Computed values

According to vdW-DF2, Cs2InH5 in P4/mmm has an average electron effective mass of 0.43 m₀.